transition-state theory on optB88-vdW//r2SCAN+rVV10 run on methylated amorphous SiO2 with 2.8 Si-CH3/nm² and 1.4 OH/nm² (model of SiOCH), reaction O-H* + Hf(MeCp)2Me(OMe) → O-Hf(MeCp)2(OMe)* + CH4 (Hf(MeCp)2Me(OMe) = methoxo(methyl)bis(methylcyclopentadienyl)hafnium), 1.45 nm² cell, gas at 10 Pa (remark: r2SCAN+rVV10 missed its lab check on sticking probabilities; one patch of a glass that a learned potential made; the slab may have a lower form; with estimated vibrations) finished: log10 of the net turnover frequency in s⁻¹ at 150 °C, neglecting competing reactions = 2.3, log10 of the net turnover frequency in s⁻¹ at 250 °C, neglecting competing reactions = 1.3, log10 of the net turnover frequency in s⁻¹ at 350 °C, neglecting competing reactions = 0.6, log10 of the net turnover frequency in s⁻¹ at 450 °C, neglecting competing reactions = 0.2